Within r2SCAN+U, triclinic Ca₄V₂O₉ (space group P1̄) is found to have a compression modulus of 59 GPa.
Within r2SCAN, Ga2Al7 (space group P4/mmm) is found to have a compression modulus of 83 GPa.
LiIrAl2 (space group Fm-3m) was studied in r2SCAN+rVV10, where its compression modulus equals 150 GPa.
cubic FeCo₃Si₈ (space group Pm3̄m) was studied in r2SCAN, where its compression modulus equals 196 GPa.
rhombohedral Sc₄Zr₃WN₈ (space group R3̄m) was studied in PBEsol, where its compression modulus equals 254 GPa.
orthorhombic bismuth sulfide (space group Fddd) was studied in r2SCAN+rVV10, where its compression modulus equals 31 GPa. In the lab, Bi2S3 (Pnma) shows a bulk modulus of 36.6 GPa.
rhombohedral MgAl₂HfN₄ (space group R3̄m) was studied in r2SCAN, where its compression modulus equals 194 GPa.
orthorhombic Hf₄Nb₈InSi₁₂Sb₈Te₄ (space group Cmmm) was studied in r2SCAN+rVV10, where its compression modulus equals 78 GPa.